First-principles data

We ran rev-vdW-DF2//r2SCAN+rVV10 on the etch step (*Si)3SiBr + Br(g) → (*Si)2SiBr2 + *Si• (Br• breaking the Si-Si back bond) on H-terminated Si(111) with one H per top-layer Si atom (1.15 nm² supercell) (remark: not checked against measurements; without the halogen atom's spin-orbit coupling) and found that its adsorption energy of the unreacted molecule (negative = exothermic) is -0.60 eV. When silicon-site carbon adjacent to silicon-site phosphorus in β-Si3N4 (charge +1, Cs symmetry, local vibrational mode: the highest of 5, mainly a stretch of N-C) is calculated with r2SCAN, the angle between the c axis and the displacement of the defect C atom is 90 degrees.